Computed values

ordered ZnSe₀.₅Te₀.₅ (#160), +2% uniaxial strain along [0001] by r²SCAN (remark: without LO-TO splitting) -> ω_max(Γ) 201 cm-1